| compound | space group | functional | remark | energy of mixing ΔE_mix (reference states: W2IrCu and Mo2IrCu, both in space group I4/mmm) [meV atom⁻¹] |
|---|---|---|---|---|
| MoW3Ir2Cu2 | C222 | vdW-DF-C09 | doubtful: it includes the strain energy of another functional's geometry | -3.760 |
| MoWIrCu | F222, #22 | LDA | doubtful: it includes the strain energy of another functional's geometry | -4.721 |